{"formula": "AgCuCdSnS4", "sg": "I-4", "xc": "hybrid DFT (HSE06)", "computed band gap [eV]": 1.28}
{"formula": "MoPt2Al", "sg": "P4/mmm", "xc": "EAM (force field)", "remark": "without LO-TO splitting", "maximum zone-center phonon frequency (no LO-TO splitting) [cm⁻¹]": 270}
{"formula": "VTa4", "sg": "#166", "xc": "PET-OMAD-S (machine-learned potential)", "elastic stiffness constant C44 [GPa]": 31.56, "Poisson's ratio from the Hill-averaged bulk and shear moduli": 0.422, "polycrystalline longitudinal elastic wave velocity vl [km s⁻¹]": 3.716, "shear sound speed (polycrystalline) [km s⁻¹]": 1.365, "Debye temperature from elastic constants [K]": 180.2}
{"formula": "GaAl2As3", "sg": "#119", "case": "P = 2 GPa", "xc": "DFT (LDA)", "average volume per atom [Å³ per atom]": 21.8}
{"formula": "Ag2CdSiS3Se", "sg": "#8", "xc": "DFT (LDA)", "me* [mₑ]": 0.14}
{"formula": "Rb2CAs2", "sg": "C2/m", "xc": "hybrid DFT (HSE06)", "computed direct band gap [eV]": 2.167}
{"formula": "ordered Mg0.5Zn0.5KF3", "sg": "#225", "xc": "DFT (r2SCAN)", "lowest optical phonon frequency at Γ (imaginary shown as negative) [cm⁻¹]": 81.74, "mean electronic dielectric constant ε∞": 2.126, "orientationally averaged refractive index in the long-wavelength limit": 1.458, "double refraction (ne − no)": 0.000}
{"formula": "PdAuSn4", "sg": "P4/mmm", "xc": "DFT (PBEsol)", "remark": "without LO-TO splitting", "maximum zone-center phonon frequency (no LO-TO splitting) [cm⁻¹]": 154}
{"formula": "SrLu2Se4", "sg": "Fd-3m", "xc": "hybrid DFT (HSE06)", "computed band gap [eV]": 3.29}
{"formula": "AgCd2AlS4", "sg": "#121", "xc": "AK13", "mean electronic dielectric constant ε∞": 4.553, "orientationally averaged refractive index in the long-wavelength limit": 2.134}
{"formula": "MnFe2Ga3", "sg": "#65", "xc": "MACE-MPA-0 (machine-learned potential)", "compression modulus [GPa]": 132}
{"formula": "Ti2RhSi2", "sg": "#127", "xc": "DFT (PBEsol)", "average volume per atom [Å³ per atom]": 14.3}